{"compound": "InGaZnO₄ in a low-density amorphous state at 5.53 g/cm³", "system": "In atom (bonded to 5 O; 3.64 Å from the defect) at an O vacancy (charge 0; the missing O was bonded to 1 In, 1 Ga and 1 Zn; nearest metals Ga at 1.6 Å, In at 1.8 Å, Zn at 1.9 Å, Zn at 3.1 Å and Zn at 3.1 Å)", "method": "r2SCAN meta-GGA", "remark": "such values missed their lab check, which had only other elements; a learned potential made the glass; includes a lasting rearrangement of the glass", "quadrupole coupling C_Q of ¹¹⁵In [MHz]": 185, "field-gradient asymmetry η": 0.86}
{"compound": "the gas-phase dissociative ionization e⁻ + TeMe2 → TeMe + CH3⁺ + 2 e⁻", "method": "r²SCAN-D4//ωB97X-D3(BJ)", "remark": "not checked against measurements", "thermochemical threshold energy at 0 K [eV]": 12.17}